MS-PBEl gives a neutral Ga antisite on the P site (Ga_P) (site 2 of 3) in Ga₂Al₂NP₃ (space group #1) (32-atom supercell) a calculated energy gap between occupied and unoccupied states of 0.042 eV.

PBEsol predicts that a Bi-on-Zn substitution (Bi_Zn) in Cu₂ZnSiS₄ (space group #31) (substituted fraction x = 1/4) has a calculated energy gap between occupied and unoccupied states of 0.119 eV.

HSE06@PBE predicts that a neutral Se vacancy in CaSeO4 (space group I41/a) (24-atom cell) has a calculated energy gap between occupied and unoccupied states of 2.475 eV, a net spin magnetic moment per cell of 2 μ_B and a maximum local spin moment of 0.347 μ_B.

MVS gives a Ti-on-W substitution (Ti_W) (site 2 of 2) in WMoS₃Se (space group #187) (substituted fraction x = 1/6) (remark: doubtful: the moment doesn't fit the electron count, so bands are partly filled on this k-mesh) a calculated energy gap between occupied and unoccupied states of 0.000 eV.